Compound & Functional & Remark & Thermochemical threshold E_th(0 K) [eV] \\
\hline
the gas-phase dissociative ionization e⁻ + RhCp(CO)(NMe3) → RhCp(NMe3) + CO⁺ + 2 e⁻ & PBE0-D3(BJ)//ωB97X-D3(BJ) & not checked against measurements & 16.28 \\
gas-phase electron-impact dissociative ionization LaCl2I + e⁻ → I⁺ + LaCl2 + 2e⁻ & ωB97M-V//ωB97X-D3(BJ) & not checked against measurements; includes a large, rough spin-orbit shift & 14.18 \\
the gas-phase dissociative electron attachment e⁻ + ZnEt(NCO) → Zn(NCO)⁻ + C2H5 & B2GP-PLYP-D3(BJ)//ωB97X-D3(BJ) & not checked against measurements & 0.80 \\
gas-phase dissociative electron attachment e⁻ + Nb(NtBu)F3 → NbF3 + NtBu⁻ & ωB97M-V//ωB97X-D3(BJ) & not checked against measurements; a ground state's spin is unsure & 5.23 \\